Calculated properties

At the hybrid DFT (HSE06) level, silver zinc tin sulfide [I-4] shows a computed energy band gap of 1.64 eV.
At the DFT-PBEsol level, Ti10Si3B17 [Cmcm] shows a formation energy of -1.02 eV per atom.
At the DFT (r2SCAN) level, HfW2C2 [R-3m] shows a cell volume per atom of 12.3 Å^3/atom.
At the r²SCAN+rVV10 level, the (11-20) KXe34F surface [P-6m2] shows a surface energy γ of 0.05 J/m2.
At the DFT (r2SCAN) level, the (11-21) SrCdSn surface [P-62m] shows a surface energy γ of 0.66 J/m2.
According to hybrid DFT (HSE06), Mg5ZnO6 [C2/m] has a computed minimum direct band gap of 5.90 eV, a theoretical density of 4.18 g/cm^3 and an energy relative to competing phases of 19 meV atom⁻¹.
At the r²SCAN+rVV10 level, barium telluride [P6_3/mmc] shows a formation energy of -2.07 eV per atom. In experiments on BaTe (NaCl type (B1), Fm-3m), the formation enthalpy is -266 kJ/mol (298 K).
At the DFT (r2SCAN) level, Ta10C9 [R-3m] shows a formation energy of -0.70 eV per atom. When TaC0.90 (alloy, γ, Fm-3m) is measured, the formation enthalpy is -132.8 kJ/mol (298 K).